With HSE06, we obtain for Be4GeSn (R-3m) (remark: doubtful: it includes the strain energy of another functional's geometry) an E_form of 0.42 eV atom⁻¹.